crystal; symmetry; system; method; density of electronic states g(E) within roughly 0.4 eV on either side of the Fermi level [states/eV per atom]
IrNiRu2Cu2; C2/m; -; DFT-LDA; 1.032
Ca2Zn4InGa3; C222; tin atom occupying a zinc lattice site (site 1 of 3), site fraction 1/12; r²SCAN+SOC; 0.283